Crystal  Symmetry  Theory  Result
Y2Fe5Co12  R-3m, no. 166  r2SCAN  nearest neighbours (Fe–Fe) 2.33 Å; nearest neighbours (Fe–Co) 2.39 Å; nearest neighbours (Y–Co) 2.99 Å
Ti5AuIn4  P4/mmm  r2SCAN  nearest neighbours (Ti–Au) 2.84 Å; nearest neighbours (In–In) 2.97 Å; nearest neighbours (Ti–Ti) 2.97 Å
Cs2NiPuO6  C2/m, no. 12  r²SCAN+U  nearest neighbours (Ni–O) 1.89 Å; nearest neighbours (Pu–O) 1.95 Å; nearest neighbours (Cs–O) 3.18 Å
C15H9NO4S  P-1, no. 2  r²SCAN+rVV10  nearest neighbours (C–S) 1.74 Å
RaSrEuBiO6  P-1, no. 2  r2SCAN  nearest neighbours (Bi–O) 2.10 Å; nearest neighbours (Eu–O) 2.26 Å; nearest neighbours (Sr–O) 2.58 Å; nearest neighbours (Ra–O) 2.81 Å
KInP2O7  P2_1/c, no. 14  r2SCAN  nearest neighbours (P–O) 1.49 Å; nearest neighbours (In–O) 2.10 Å; nearest neighbours (K–O) 2.73 Å
Mn2PdPt9  P4/mmm, no. 123  r2SCAN  nearest neighbours (Mn–Pt) 2.74 Å; nearest neighbours (Pt–Pt) 2.76 Å; nearest neighbours (Pd–Pt) 2.77 Å
Ba2MgSb2  Ibam, no. 72  r²SCAN+rVV10  nearest neighbours (Mg–Sb) 2.87 Å; nearest neighbours (Ba–Sb) 3.53 Å
Ba6P3ICl2  C2/m, no. 12  r²SCAN+rVV10  nearest neighbours (Ba–P) 3.13 Å; nearest neighbours (Ba–Cl) 3.42 Å; nearest neighbours (Ba–I) 3.54 Å
ScAg2Ga  P6_3/mmc, no. 194  r2SCAN  nearest neighbours (Ag–Ga) 2.68 Å; nearest neighbours (Sc–Ag) 2.92 Å
Ag2AuGe  F-43m, no. 216  r2SCAN  nearest neighbours (Ag–Ag) 2.84 Å; nearest neighbours (Ag–Au) 2.84 Å; nearest neighbours (Ag–Ge) 2.84 Å
Y2Ni4GeSb3  P-4m2, no. 115  r2SCAN  nearest neighbours (Ni–Ge) 2.45 Å; nearest neighbours (Ni–Sb) 2.45 Å; nearest neighbours (Y–Sb) 3.24 Å